Relaxed structures from a DFT study of the reaction NH2* + H2O2 → OOH* + NH3 (surface group's replacement) on amorphous Si3N4 with 4.3 NH2 and 4.3 NH per nm²

They can include metastable forms, forms that only their symmetry keeps from distorting, and reference structures, such as a clean host or a free molecule. Many lattices were held, and may come from another functional. Learned potentials proposed many of the starting structures, and made any amorphous part.

A slab (27 H, 45 N, 2 O and 31 Si atoms), relaxed in r2SCAN+rVV10 with the first 39 atoms held:
105
Lattice="10.7284 0 0 0.5929 10.8538 0 0 0 22.5" pbc="T T F"
H 2.188 4.547 6
H 5.754 2.33 6.18
H 10.494 4.261 6.169
H 3.997 7.335 6.398
H 6.981 8.052 6.418
H 3.483 2.948 6.589
H 6.258 10.457 6.727
H 5.228 4.859 6.786
Si 1.007 4.577 6.898
H 1.956 8.568 7.009
H 10.335 1.802 7.179
N 3.734 6.919 7.282
Si 5.192 1.868 7.478
N 3.711 2.662 7.536
N 8.811 6.255 7.483
H 2.967 10.382 7.474
N 5.474 0.144 7.553
H 8.732 0.884 7.606
H 11.187 8.916 7.608
N 0.959 6.191 7.706
Si 7.428 7.49 7.714
N 8.138 0.096 7.828
Si 4.791 5.75 7.882
Si 2.231 7.385 7.867
N 10.335 8.554 8.019
N 1.193 3.546 8.275
Si 10.277 6.88 8.401
N 3.258 10.443 8.433
Si 10.619 2.415 8.501
N 6.178 6.616 8.522
Si 6.697 0.455 8.707
N 6.376 2.136 8.839
Si 2.889 3.427 8.774
Si 9.291 9.658 8.783
Si 8.696 4.95 8.914
N 7.897 8.588 8.904
N 9.094 3.269 8.985
N 3.942 4.813 9.137
N 2.371 7.853 9.543
Si 2.258 0.792 9.62
N 0.538 1.139 9.563
Si 3.487 9.261 9.625
Si 7.495 3.03 9.841
N 9.802 5.954 9.784
N 7.273 4.741 9.89
N 3.073 2.259 9.998
N 4.978 8.623 9.999
Si 6.639 8.918 10.04
Si 6.426 6.2 10.218
N 7.099 10.531 10.343
N 9.643 10.524 10.316
Si 3.926 5.094 10.821
N 3.423 10.552 10.809
Si 10.522 0.274 10.903
Si 1.951 7.072 11.089
N 7.033 7.593 11.102
N 2.299 5.346 11.266
N 5.012 6.284 11.252
N 7.783 2.46 11.461
Si 10.026 5.756 11.451
Si 8.421 10.342 11.511
Si 3.657 2.452 11.619
N 4.647 3.788 11.583
Si 4.7 7.944 11.615
N 0.963 9.688 11.613
N 11.094 7.072 11.717
N 10.512 4.121 11.846
N 4.732 1.267 12.243
N 3.025 7.969 12.164
N 10.486 1.363 12.273
Si 9.418 2.767 12.298
Si 1.442 4.251 12.339
Si 4.367 10.706 12.269
Si 10.633 8.577 12.415
N 8.955 8.869 12.375
Si 6.44 1.778 12.548
H 5.081 4.019 12.474
N 8.709 6.022 12.505
Si 7.917 7.514 12.548
N 2.231 2.724 12.581
N 5.248 9.275 12.593
Si 2.13 9.369 12.848
N 7.376 0.391 12.897
Si 1.274 1.423 13.242
H 8.626 5.352 13.265
N 2.929 10.837 13.314
H 5.747 9.107 13.462
H 2.754 6.296 13.692
H 7.863 10.681 13.729
N 6.184 2.872 13.832
O 1.308 5.046 13.819
N 8.994 3.203 13.924
N 0.856 8.781 13.873
N 7.041 7.64 14.042
H 6.916 3.469 14.188
O 2.67 5.462 14.2
H 6.471 6.842 14.302
H 8.562 2.435 14.43
H 5.366 2.796 14.417
H 9.859 3.401 14.428
H 0.968 8.045 14.559
N 0.807 1.904 14.822
H 7.624 7.883 14.835
H 0.292 1.22 15.363
H 1.558 2.282 15.385

A slab (27 H, 45 N, 2 O and 31 Si atoms), relaxed in r2SCAN+rVV10 with the first 39 atoms held:
105
Lattice="10.7284 0 0 0.5929 10.8538 0 0 0 22.5" pbc="T T F"
H 2.188 4.547 6
H 5.754 2.33 6.18
H 10.494 4.26 6.169
H 3.997 7.335 6.398
H 6.981 8.052 6.418
H 3.483 2.948 6.589
H 6.258 10.457 6.727
H 5.228 4.858 6.786
Si 1.007 4.578 6.898
H 1.956 8.568 7.009
H 10.335 1.802 7.178
N 3.734 6.919 7.282
Si 5.192 1.868 7.478
N 3.711 2.662 7.536
N 8.811 6.255 7.483
H 2.967 10.382 7.474
N 5.474 0.144 7.553
H 8.732 0.884 7.606
H 11.187 8.916 7.608
N 0.959 6.191 7.706
Si 7.428 7.49 7.714
N 8.138 0.096 7.828
Si 4.791 5.75 7.882
Si 2.231 7.385 7.867
N 10.335 8.554 8.019
N 1.193 3.546 8.276
Si 10.277 6.88 8.401
N 3.258 10.443 8.433
Si 10.619 2.415 8.501
N 6.178 6.616 8.522
Si 6.696 0.455 8.708
N 6.376 2.136 8.84
Si 2.89 3.427 8.774
Si 9.291 9.658 8.783
Si 8.696 4.95 8.914
N 7.897 8.588 8.904
N 9.094 3.269 8.985
N 3.942 4.813 9.137
N 2.371 7.853 9.543
Si 2.258 0.792 9.619
N 0.538 1.139 9.563
Si 3.488 9.262 9.625
Si 7.494 3.03 9.841
N 9.803 5.953 9.784
N 7.272 4.741 9.89
N 3.073 2.26 9.999
N 4.978 8.622 9.998
Si 6.638 8.917 10.04
Si 6.426 6.2 10.218
N 7.099 10.531 10.343
N 9.643 10.523 10.316
Si 3.926 5.094 10.82
N 3.425 10.552 10.808
Si 10.522 0.273 10.902
Si 1.952 7.072 11.089
N 7.033 7.593 11.101
N 2.299 5.346 11.265
N 5.012 6.284 11.252
N 7.783 2.461 11.462
Si 10.027 5.756 11.451
Si 8.421 10.341 11.511
Si 3.658 2.452 11.62
N 4.647 3.789 11.584
Si 4.7 7.944 11.614
N 0.964 9.688 11.611
N 11.095 7.073 11.716
N 10.513 4.121 11.847
N 4.733 1.268 12.242
N 3.026 7.969 12.164
N 10.485 1.362 12.272
Si 9.418 2.767 12.298
Si 1.442 4.251 12.341
Si 4.368 10.706 12.268
Si 10.634 8.577 12.414
N 8.955 8.868 12.374
Si 6.441 1.777 12.548
H 5.08 4.022 12.474
N 8.711 6.023 12.506
Si 7.917 7.514 12.547
N 2.232 2.724 12.584
N 5.25 9.275 12.591
Si 2.131 9.369 12.847
N 7.377 0.391 12.897
Si 1.273 1.422 13.24
H 8.619 5.346 13.259
N 2.93 10.837 13.312
H 5.753 9.11 13.458
H 2.755 6.301 13.686
H 7.864 10.681 13.729
N 6.182 2.866 13.837
O 1.311 5.05 13.819
N 8.992 3.207 13.923
N 0.856 8.782 13.872
N 7.037 7.642 14.04
H 6.905 3.473 14.193
O 2.676 5.466 14.192
H 6.446 6.855 14.287
H 8.55 2.446 14.43
H 5.355 2.798 14.409
H 9.855 3.403 14.43
H 0.967 8.048 14.561
N 0.795 1.896 14.82
H 7.623 7.859 14.838
H 0.243 1.218 15.331
H 1.551 2.224 15.409

A slab (27 H, 45 N, 2 O and 31 Si atoms), relaxed in r2SCAN+rVV10 with the first 39 atoms held:
105
Lattice="10.7284 0 0 0.5929 10.8538 0 0 0 22.5" pbc="T T F"
H 2.188 4.547 6
H 5.754 2.33 6.18
H 10.494 4.261 6.169
H 3.997 7.335 6.398
H 6.981 8.052 6.418
H 3.483 2.948 6.589
H 6.258 10.457 6.727
H 5.228 4.859 6.786
Si 1.007 4.577 6.898
H 1.956 8.568 7.009
H 10.335 1.802 7.179
N 3.734 6.919 7.282
Si 5.192 1.868 7.478
N 3.711 2.662 7.536
N 8.811 6.255 7.483
H 2.967 10.382 7.474
N 5.474 0.144 7.553
H 8.732 0.884 7.606
H 11.187 8.916 7.608
N 0.959 6.191 7.706
Si 7.428 7.49 7.714
N 8.138 0.096 7.828
Si 4.791 5.75 7.882
Si 2.231 7.385 7.867
N 10.335 8.554 8.019
N 1.193 3.546 8.275
Si 10.277 6.88 8.401
N 3.258 10.443 8.433
Si 10.619 2.415 8.501
N 6.178 6.616 8.522
Si 6.697 0.455 8.707
N 6.376 2.136 8.839
Si 2.889 3.427 8.774
Si 9.291 9.658 8.783
Si 8.696 4.95 8.914
N 7.897 8.588 8.904
N 9.094 3.269 8.985
N 3.942 4.813 9.137
N 2.371 7.853 9.543
Si 2.26 0.792 9.618
N 0.54 1.142 9.561
Si 3.489 9.262 9.625
Si 7.497 3.03 9.841
N 9.808 5.946 9.784
N 7.271 4.74 9.887
N 3.084 2.254 9.988
N 4.977 8.62 10.001
Si 6.638 8.914 10.041
Si 6.425 6.199 10.218
N 7.096 10.53 10.342
N 9.639 10.528 10.313
Si 3.918 5.099 10.825
N 3.431 10.555 10.808
Si 10.518 0.278 10.895
Si 1.946 7.082 11.088
N 7.039 7.587 11.096
N 2.292 5.358 11.29
N 5.011 6.284 11.253
N 7.788 2.468 11.464
Si 10.038 5.76 11.454
Si 8.417 10.347 11.509
Si 3.664 2.436 11.608
N 4.625 3.791 11.595
Si 4.692 7.942 11.617
N 0.97 9.692 11.591
N 11.087 7.095 11.703
N 10.537 4.141 11.885
N 4.746 1.263 12.237
N 3.018 7.978 12.163
N 10.474 1.358 12.268
Si 9.428 2.775 12.307
Si 4.378 10.702 12.266
Si 1.477 4.222 12.364
Si 10.626 8.597 12.404
N 8.947 8.875 12.37
Si 6.449 1.782 12.548
N 2.22 2.666 12.544
H 5.087 4.006 12.476
N 8.715 6.023 12.502
Si 7.918 7.513 12.543
N 5.257 9.27 12.589
Si 2.13 9.379 12.837
N 7.383 0.397 12.9
Si 1.266 1.394 13.234
H 8.638 5.362 13.269
N 2.943 10.828 13.313
H 5.751 9.1 13.461
H 7.854 10.676 13.722
N 6.185 2.891 13.822
H 2.098 6.558 13.772
N 9 3.2 13.935
N 0.836 8.841 13.861
O 1.771 4.683 13.959
N 7.037 7.637 14.036
H 6.93 3.468 14.186
O 1.397 6.069 14.245
H 6.437 6.855 14.274
H 8.564 2.429 14.432
H 5.398 2.772 14.441
H 9.866 3.387 14.442
H 0.889 8.193 14.634
N 0.772 1.849 14.814
H 7.623 7.843 14.837
H 0.195 1.163 15.287
H 1.521 2.14 15.43
